Calculated properties

According to r²SCAN, Bi on Ge's site next to interstitial H in diamond-cubic Ge (Fd-3m) (at the measured lattice, charge 0) has a Bader charge of one Ge atom 0.7 Å from the defect center of 0.24 e, a 3-atom average of the Ge net atomic charge (Bader) at 2.5 Å from the defect center of -0.01 e, a 3-atom average of the Ge net atomic charge (Bader) at 4.0 Å from the defect center of 0.04 e, a 3-atom average of the Ge net atomic charge (Bader) at 4.3 Å from the defect center of -0.04 e, a 3-atom average of the Ge net atomic charge (Bader) at 4.6 Å from the defect center of 0.01 e and a Bader charge of one Ge atom 4.8 Å from the defect center of 0.00 e.